Calculated properties

La2TiO5 (Cmcm) | r2SCAN meta-GGA (remark: doubtful) | hole mass (harmonic mean over directions) 2.226 m_e
ZnAlAsO (Pca21) | r2SCAN meta-GGA | hole mass (harmonic mean over directions) 0.666 m_e
MnScAlS2Se2 (P1) | BEEF-vdW (remark: doubtful) | hole mass (harmonic mean over directions) 1.968 m_e
Al₄SbAs₃ (No. 215) | revTPSS | hole mass (harmonic mean over directions) 0.224 m_e | energy of mixing from AlAs and AlSb in the F-43m structure 29.07 meV/atom
La₂In₂Se₅S (No. 8) | vdW-DF3-opt2 | hole mass (harmonic mean over directions) 0.601 m_e
TaIrSi (No. 216) | AK13 | hole mass (harmonic mean over directions) 0.738 m_e
Cs₄KH₅ (No. 166) | r2SCAN+SOC (remark: doubtful) | hole mass (harmonic mean over directions) 0.793 m_e
Li₅InO₄ (No. 10) | r2SCAN+rVV10 (remark: doubtful) | hole mass (harmonic mean over directions) 1.812 m_e
Ag₂ZrSeTe₂ (No. 36) | HSE06 hybrid DFT (remark: doubtful) | hole mass (harmonic mean over directions) 0.273 m_e
Cs₂Mg₂SnTe₄ (No. 12) | r2SCAN+SOC | hole mass (harmonic mean over directions) 0.848 m_e
Fr₆H₂Br₃Cl (No. 8) | DFT (PBEsol) (remark: doubtful) | hole mass (harmonic mean over directions) 5.562 m_e
NbFeP (F-43m) | TASK | hole mass (harmonic mean over directions) 0.852 m_e
AgBa₂ReO₆ (No. 225) | vdW-DF-cx (remark: doubtful) | hole mass (harmonic mean over directions) 0.647 m_e
Cs₂Li₂SnO₄ (No. 12) | PBEsol+D3(BJ) | hole mass (harmonic mean over directions) 1.706 m_e
Cd2HgZn2S5 (R3m) | DFT (PBEsol) | hole mass (harmonic mean over directions) 0.325 m_e | shear modulus (Hill average) 21.24 GPa | Young's modulus (Hill average) 57.51 GPa | elastic constant C11 91.10 GPa | elastic constant C12 51.10 GPa
Cu₄Si₂S₄TeSe (No. 8) | PBEsol+D3(BJ) (remark: doubtful) | hole mass (harmonic mean over directions) 0.316 m_e
Mg₂CdZnO₄ (No. 160) | TASK | hole mass (harmonic mean over directions) 1.218 m_e
NaLiBe₂Bi₂ (No. 164) | DFT (PBEsol) (remark: doubtful: the gap is so narrow that the bands may be inverted) | hole mass (harmonic mean over directions) 0.133 m_e
NaTlCdSe2 (C2/m) | optB88-vdW | hole mass (harmonic mean over directions) 0.482 m_e
PbZn₃SSe₃ (No. 25) | DFT-LDA (remark: doubtful) | hole mass (harmonic mean over directions) 0.631 m_e
NaMgSb (No. 216) | DFT (PBEsol) | hole mass (harmonic mean over directions) 0.222 m_e | shear modulus (Hill average) 20.91 GPa | Young's modulus (Hill average) 52.10 GPa | elastic constant C11 62.27 GPa | elastic constant C12 20.12 GPa
AcSBr (No. 129) | vdW-DF2 (remark: doubtful) | hole mass (harmonic mean over directions) 1.012 m_e
Ba₄SrTe₅ (No. 166) | r2SCAN+D4 | hole mass (harmonic mean over directions) 0.420 m_e
KNaGe₂H₆ (No. 6) | DFT (PBEsol) | hole mass (harmonic mean over directions) 1.447 m_e | shear modulus (Hill average) 8.02 GPa | Young's modulus (Hill average) 20.00 GPa | highest zone-centre vibration of the computed cell 1714 cm⁻¹ | Poisson's ratio (Hill average) 0.247 | longitudinal speed of sound in a polycrystal 3.126 km/s